Simulation summary

compound; symmetry; theory; refractive index in the long-wavelength limit; electronic contribution to the dielectric constant; n(589 nm); Δn (long-wavelength limit); birefringence at 589 nm; Abbe number (ν_d)
Ba2NiTe3O12; R-3m; r2SCAN+U shifted to the HSE06 gap; 1.92; 3.67; 1.96; 0.063; 0.071; 27